First-principles data

When the third transition state in the aqueous cleavage of the Ti-O bond of Ti(OSiH3)2(OH)-OSiH3 (a cluster model of a silicate of Ti) by HF with H3O⁺ (3 further explicit waters, etchant at 1 mol/L, its parts already together, a path on which the metal first binds the new group; at this point: Ti-O breaks) is calculated with ωB97M-V/SMD//B3LYP-D4, the intrinsic atomic orbital partial charge on the central titanium atom is 1.56 e and the IAO-derived partial atomic charge on the O being displaced is -0.89 e.